Calculated properties

cubic SrZrO₃ by r²SCAN+rVV10 -> G-modulus 99 GPa, tensile modulus 249 GPa; vs experiment: SrZrO3 (perovskite, Pnma): Young's modulus 170 GPa
(111̄) MoMn₈Ni₉Al₁₈ surface (C2/m, No. 12) by r²SCAN -> surface energy σ 1.6 J m⁻²
BaNi₄TlAs₄ (Cmmm, No. 65) by r²SCAN -> G-modulus 21 GPa, tensile modulus 57 GPa
Mg2HfTa3N6 (P63/mcm), (10-10) surface by r²SCAN -> workfunction 3.5 eV
Ag₂MgSiTe₄ (I4̄, No. 82) by r²SCAN -> G-modulus 14 GPa, tensile modulus 38 GPa
Ti₂NiRhSb₂ (R3m, No. 160) by r²SCAN+rVV10 -> enthalpy of formation -0.7 eV atom⁻¹
Ag8AlAs7Se16 (P-1) by r²SCANh -> volume per atom 22 Å³/atom
La₄Pd₃Bi₈ (P4̄m2, No. 115) by r²SCAN+rVV10 -> magnetization M 0.0 μ_B/atom
Hf2TiN2 (Immm), (130) surface by r²SCAN -> surface energy σ 1.6 J m⁻²
ZnInGaO₄ (R3m, No. 160) by r²SCAN -> enthalpy of formation -1.9 eV atom⁻¹
CaYIr₄ (F4̄3m, No. 216) by r²SCAN+rVV10 -> G-modulus 79 GPa, tensile modulus 211 GPa
Ti₅Si₄ (P4₁2₁2, No. 92) by r²SCAN -> average energy of a set of vacancies 2.32 eV